Within PBEsol ΔSCF on r2SCAN geometries, an Irᵢ center in 4H-SiC (4H polytype, charge +3, atom: Ir with 6 C at 2.18 to 2.21 Å and 6 Si at 2.20 to 2.69 Å, part of the defect) (remark: such values missed their lab check, which had only other elements; the frozen core may make Ir's shifts too large) is found to have an Ir 4f XPS chemical shift vs. Ir on the Si site (q = +1) of 1.57 eV. Within PBEsol ΔSCF on r2SCAN geometries, Ir on Ga's site in wurtzite GaN (P63mc) (charge +2, atom: Ir with 4 N at 1.93 to 1.98 Å, part of the defect) (remark: such values missed their lab check, which had only other elements; the frozen core may make Ir's shifts too large) is found to have a ΔEB(Ir 4f) relative to Ir_i (q = +1) of 2.55 eV.